Calculated properties

* borophosphosilicate glass with three B and two P to 14 Si (modelled as Si28B6P4O75), one CO2 molecule, at one cell's lowest site, centred 2.88 Å from the nearest atom of the undisturbed glass, closest contact O to B 2.71 Å: r2SCAN on r2SCAN+rVV10 geometries (remark: not checked against measurements; the glass is a bond-switching model) solution energy E$_{sol}$ (gas-phase reference, negative = bound) -0.07 eV
* MgAlSi [No. 62], (100) single crystal, in-plane transport perpendicular to [010], fully diffuse surface scattering (p = 0): r2SCAN + a Boltzmann size-effect model (remark: not checked against measurements; its bulk resistivity comes from a calculation that missed its lab check) thin-film resistivity at 295 K and 5 nm thickness 17.3 uOhm cm, thin-film resistivity at 295 K and 10 nm thickness 14.1 uOhm cm, thin-film resistivity at 295 K and 20 nm thickness 12.2 uOhm cm
* gas-phase dipolar dissociation e⁻ + Y(NH$_{2}$) → Y⁺ + NH$_{2}$⁻ + e⁻: PBE0-D3(BJ)//ωB97X-D3(BJ) (remark: not checked against measurements; a ground state's spin is unsure) E$_{th}$ (thermochemical, 0 K) 9.85 eV
* bare ruthenium(0001), reaction Hf(OiPr)4 → C12H27HfO4* + H* (by C-H scission; Hf(OiPr)4 = tetraisopropoxohafnium), 1.57 nm² supercell, gas pressure 10 Pa: transition-state theory on rev-vdW-DF2//r2SCAN+rVV10 (remark: this method missed its lab check on sticking probabilities; with estimated vibrations) Arrhenius activation energy E$_{a}$ with the adsorbed state as initial state, T = 250 °C 0.57 eV, log10(k/s⁻¹) from the adsorbed state at 250 °C 8.3, log10 of the backward rate constant (s⁻¹) at 250 °C 5.6, log10 of the reactive uptake coefficient at 250 °C 0.0
* 180° polarization domain wall on (11$\bar{2}$0) in wurtzite-structure Al$_{0.958}$B$_{0.042}$N, armchair IDB, one randomly generated alloy supercell, N = 240 sites: HSE06 on r2SCAN+rVV10 geometries (remark: not checked against measurements) σ$_{DW}$ 299 mJ/m², average Peierls-type barrier for one-step motion of a flat domain wall 280 mJ/m²
* TiN (100), bare, reaction [CH3S]* + MoCl5 → Cl* + [CH3S]MoCl4* at a full inhibitor layer of methanethiol (bound by MeSH → CH3S* + ½ H2; 6.2 per nm²), less one molecule per cell,, 1.78 nm² supercell: rev-vdW-DF2//r2SCAN+rVV10 (remark: not checked against measurements) overall reaction energy, separated reactants to separated products -0.45 eV
* amorphous SiO$_{2}$ with a surface OH density of 4.1 nm⁻², band of the bend of OH bonded to Si (the highest in wavenumber of 3 such; one mode per cell) at the reacting site after the step O-H* + SiMe3Cl → O-SiMe3* + HCl, cell area 1.5 nm²: DFT (PBEsol) (remark: not checked against measurements; one small patch, and a learned potential made the glass; the product may have lower forms; rough, from few k-points) in-plane infrared intensity I$_{x}$ + I$_{y}$ per cell 46 km/mol
* ferroelectric Pca2_1 Hf$_{0.5}$Zr$_{0.5}$O$_{2}$(001) film sandwiched between Mo(110) electrodes under short-circuit conditions, 8 cation planes thick, ordered alloy, bcc Mo strained to fit the film, abrupt single-domain model, polarization counted from cubic fluorite, polarized from bottom to top, with one O vacancy between cation planes 6 and 7 from the bottom, on a site that is threefold in the bulk, one per 79 Å², neutral cell, planes counted from the interface that the polarization points away from: r2SCAN+rVV10 (remark: not checked against measurements) mean net Bader charge on the cations of cation layer 1 2.44 e, mean net Bader charge on the cations of cation layer 2 2.67 e, mean net Bader charge on the cations of cation layer 3 2.67 e, mean net Bader charge on the cations of cation layer 4 2.67 e, mean net Bader charge on the cations of cation layer 5 2.67 e, mean net Bader charge on the cations of cation layer 6 2.53 e
* single-layer WS$_{2}$ stacked on polar single-layer CuGaP$_{2}$Se$_{6}$, cells: 2×2 on 1×1, strained to fit: polar layer, polar-layer dipole: away from WS$_{2}$, contact side: Cu-free: optB86b-vdW (remark: not checked against measurements) E$_{b}$ 20.03 meV/Å^2, interlayer distance between facing atomic planes 3.360 Å, step in the planar-averaged electrostatic potential, upper vacuum minus lower -0.346 V
* a-In–Ga–Zn–O with cation ratio In:Ga:Zn = 1:2:1, O atom (bonded to 1 Ga and 3 Zn; 2.78 Å from the defect) at interstitial H (charge -1; as H on metal; nearest metals Zn at 1.7 Å, In at 2.0 Å, In at 2.6 Å, Zn at 3.0 Å and Ga at 3.1 Å): DFT (r2SCAN) (remark: such values missed their lab check; a learned potential made the glass; usually not the lowest form at this charge; the sign means little, as η is near 1) C_Q (e²qQ/h) of ¹⁷O 1.87 MHz, electric-field-gradient (EFG) asymmetry η 0.93
* a 3-atom Pt cluster on bare MgO(100), unreacted with the surface: DFT (PBEsol) (remark: the same calculation in r2SCAN+rVV10 missed its lab check) energy of the heaped or upright form less the flat-lying form -0.88 eV
* a-In–Ga–Zn–O with cation ratio In:Ga:Zn = 3:1:1, O atom (bonded to 3 In and 1 Zn at 2.03 to 2.27 Å), no defects, quench #3: HSE06 on r2SCAN geometries (remark: such values missed their lab check; a learned potential made the glass) C_Q (e²qQ/h) of ¹⁷O 3.43 MHz
* reaction Ta((CH3)3CN)(N(CH3)2)2(NH2)* → Ta((CH3)3CN)(N(CH3)2)2(NH)* + H* on N-terminated ε-TaN(10-11): RPBE//rev-vdW-DF2 activation energy (E$_{a}$) relative to the adsorbed reactant state 0.51 eV
* an isolated pair of neutral V and I atoms, lowest electronic state found, spin-unrestricted: scalar-relativistic r2SCAN ⟨S^2⟩ at 2.2 Å separation 6.03
* [Au(CH$_{2}$N$_{5}$)(H$_{2}$O)] in aqueous solution, linear, singlet, ligand bound by 1 ring N; ligand, in any protonation state: 5-aminotetrazolate: ωB97M-V/SMD//B3LYP-D4 with no outer waters HOMO energy level (E$_{HOMO}$) -8.830 eV, energy of the lowest unoccupied molecular orbital (which may be diffuse) 0.752 eV, continuum solvation energy -145.1 kJ/mol, total dipole moment 17.62 D
* Mo on an outer site of N in free-standing monolayer MoSi2N4: dielectric-dependent range-separated hybrid r2SCAN lowest-energy charge state for a mid-gap Fermi level 0.00 e, q$_{max}$ (stable charge states) 0.00 e, stable charge state, min. -1 e
* Ba$_{2}$Bi$_{3}$ [No. 71], crystal structure from r²SCAN, cell edges a, b, c in order of increasing length: DFT (PBEsol) (remark: without dispersion, so weakly bound layers or chains may lie too far apart) average Fermi velocity 7.15 ×10⁵ m/s
* monoclinic zirconium(IV) oxide, (Cl$_{O}$ + H$_{i}$) complex, charge +2, at a 3-fold site of O, C1 symmetry, local vibrational mode: the 2nd highest of 2, a bend or wag of H across its bond to O: PBEsol at r2SCAN's lattice harm. freq. 869 cm-1
* amorphous indium gallium oxide with an atomic In:Ga ratio of 3:1, O atom (neighbours In at 2.08 Å (which has 5 O), In at 2.08 Å (5 O), In at 2.13 Å (6 O)), pristine, quenched model 2, 1 eV broadening, energies calibrated against the measured ZnO peak: r2SCAN with half a core hole (remark: not checked against measurements; a learned potential made the glass) maximum cross-section σ$_{max}$ of the 1st of 3 O K-edge absorption peaks 1.16 Mb, σ$_{peak}$ (O K-edge, 2nd of 3 peaks) 0.76 Mb, maximum cross-section of the 3rd of 3 peaks in the O K-edge absorption spectrum 0.56 Mb
* orthorhombic tritantalum pentanitride, Ge$_{Ta}$, 8f site, 6-fold N coordination, ⟨d⟩ = 2.09 Å: DFT (r2SCAN) (remark: this charge state isn't settled) m$_{loc}$(Ge), q = +2, PAW-sphere projection 0.00 Bohr magnetons
* the aqueous equilibrium [Sc(H2O)7]³⁺ + NO3⁻ ⇌ [Sc(NO3)(H2O)5]²⁺ + 2 H2O, ligand, in any protonation state: nitrate: r2SCAN-D4/SMD//B3LYP-D4 with 12 explicit outer waters (remark: the same calculation in ωB97M-V/SMD missed its lab check; the method's mean absolute error on like measurements is 1.9 log units; a species may have a lower form) log10 of the stability constant at 25 °C 4.0
* (CH$_{3}$)$_{3}$CN transfer from adsorbed WO((CH$_{3}$)$_{3}$CN) to the W(110) surface (leaving adsorbed WO): RPBE//rev-vdW-DF2 (remark: this method puts whole depositions too far uphill) reaction energy at infinite separation of the adsorbed species 0.19 eV
* Ca-doped m-ZrO$_{2}$ (P21/c), 3.12 cat% Ca, with 1.56% compensating O vacancies, in-plane cell vectors of the polar phase's (001) plane scaled by +1% biaxial strain, own orientation of lowest energy, one special quasi-random Zr$_{31}$CaO$_{63}$ cell: HSE06 on r2SCAN+rVV10 geometries (remark: not checked against measurements) relative energy with respect to the ferroelectric Pca2_1 film -52.0 meV per formula unit
* vacant O site in amorphous Ga–Zn oxide (Ga:Zn = 5:1), 174-atom model no. 4: DD-PBE0 + transition-state theory with r2SCAN prefactors (remark: a learned potential made the glass; not checked against measurements) log₁₀(D / cm² s⁻¹) at 100 °C for E$_{F}$ = E$_{CBM}$, including trapping at q = 0 -52.4, log₁₀(D / cm² s⁻¹) at 200 °C for E$_{F}$ = E$_{CBM}$, including trapping at q = 0 -41.3, log₁₀(D / cm² s⁻¹) at 300 °C for E$_{F}$ = E$_{CBM}$, including trapping at q = 0 -34.0, log₁₀(D / cm² s⁻¹) at 400 °C for E$_{F}$ = E$_{CBM}$, including trapping at q = 0 -28.9
* clean surface of amorphous Al$_{2}$O$_{3}$, reaction Al* + SiF4(g) → [1 Si in Al's place, with 1 F adsorbed]* + AlF3(g) at a top Al atom (originally bonded to 3 O), 1.11 nm² surface cell: HSE06-D3(BJ)//r2SCAN+rVV10 (remark: not checked against measurements; one patch of a glass that a learned potential made) reaction energy ΔE of the surface conversion -0.40 eV
* gas-phase ion-pair formation e⁻ + Sr(C5Me5)2 → Sr(C5Me5)⁺ + C5Me5⁻ + e⁻: r2SCAN-D4//ωB97X-D3(BJ) (remark: not checked against measurements) E$_{th}$ (thermochemical, 0 K) 6.59 eV
* HfO$_{2}$ (Pca2₁), (001) film, biaxial strain ε = +1%, uniform switching, tetragonal pathway: DFT (PBEsol) (remark: not checked against measurements) activation barrier for ferroelectric switching 82.4 meV per formula unit, c-axis spontaneous polarization, half the polarization change on switching 51.1 μC/cm2
* a-In–Ga–Zn–O with cation ratio In:Ga:Zn = 1:3:2, Zn atom (bonded to 5 O; 3.99 Å from the defect) at an O vacancy holding two H (charge +2; as one H on metal and a hydroxyl; the missing O was bonded to 2 In, 1 Ga and 1 Zn; nearest metals Ga at 1.7 Å, In at 2.2 Å, Zn at 2.6 Å, In at 2.7 Å and Ga at 3.7 Å): HSE06 on r2SCAN geometries (remark: such values missed their lab check; a learned potential made the glass) C_Q(⁶⁷Zn) 16.3 MHz
* polar o-HfO$_{2}$ with 3.12% of the cations replaced by Ca and 1.56% of the O sites left vacant as compensation, film orientation (001), biaxial strain +1%, one Hf$_{31}$CaO$_{63}$ SQS, switching path: uniform, via Pbcm, oxygen through the cation planes: HSE06 on r2SCAN+rVV10 geometries calculated band gap (at the transition state) 4.79 eV
* hydrogen-passivated (2×1) reconstruction of the silicon (001) surface, outside the reaction site, reaction Br* + H* → HBr(g) (recombinative desorption) at neighbouring atoms of two dimers in one row (Si-Br and Si-H), 2.36 nm² surface cell: r2SCAN+rVV10 d(Br–H) at the TS (bond formed) 1.70 Å, TS bond length of the Si–H bond that is cleaved 1.73 Å, TS bond length of the Si–Br bond that is cleaved 4.03 Å, lower bound on the imaginary mode frequency at the first-order saddle point 140 cm-1
* CH3I adsorbed on Al/Co-terminated CoAl(110): optB88-vdW//rev-vdW-DF2 (remark: the same calculation in rev-vdW-DF2 missed its lab check) binding energy to the surface (negative if bound) -0.95 eV, formation energy E$_{f}$ with respect to gaseous CH$_{4}$, HI and H$_{2}$ -0.32 eV
* an O vacancy holding two H in amorphous InGaZnO4 of low density (4.75 g/cm³), mean over sites: HSE06 (relaxed in HSE06) (remark: a learned potential made the glass; not checked against measurements) ΔE$_{fill}$ per H from H$_{2}$ gas, empty vacancy q = 0, filled vacancy q = 0, E$_{F}$ at CBM (negative = energetically favourable) 0.13 eV, ΔE$_{fill}$ per H from H$_{2}$ gas, empty vacancy q = +2, filled vacancy q = 0, E$_{F}$ at CBM (negative = energetically favourable) -0.33 eV